DFT results

With PBEsol, we obtain for the (111) surface of MnCo3 (space group Pm-3m) (3.9 Å film) (remark: doubtful) a D(E) averaged from about 0.2 eV below to about 0.2 eV above EF of 2.202 states/eV per atom.
With PBE+SOC, we obtain for a (100)-oriented slab of ordered W₀.₅Mo₀.₅Si₂ (about 8 Å thick ({001} on the underlying tetragonal axes)) a work function of 4.46 eV.
With PBEsol, we obtain for the (100) surface plane of tellurium (Te) (space group Cmmm) (6.8 Å film) a specific surface energy of 0.26 J m⁻².
Calculations on the (11-20) surface of Ga2PSb (space group R-3m) (5.6 Å film) with optB88-vdW yield a work function of 4.39 eV.
With PBEsol, we obtain for ordered In₀.₆Al₀.₄P₀.₄As₀.₆ (space group Cm) an E_form of -0.30 eV per atom.
With r2SCAN, we obtain for ordered AlP₀.₄As₀.₆(100) (space group Imm2) (7.9 Å film) an E_vac − E_CBM of 4.24 eV.
With PBE, we obtain for the (110) surface of Co (space group Fm-3m) (10.0 Å film) a specific surface energy of 2.45 J m⁻². Experiment gives Co (Fm-3m) a mean surface energy of 2.282 J/m² (high temperature, near melting point).
Calculations on neutral V(Se) in MoSeTe (space group P6̄m2) (24-atom cell, from the pure elements) with rev-vdW-DF2 yield a defect formation energy of 3.43 eV.